{"formula": "TiGaSi", "sg": "Cmcm", "case": "at 9 GPa", "xc": "DFT (PBEsol)", "remark": "without LO-TO splitting", "highest optical phonon frequency at Γ [cm⁻¹]": 434}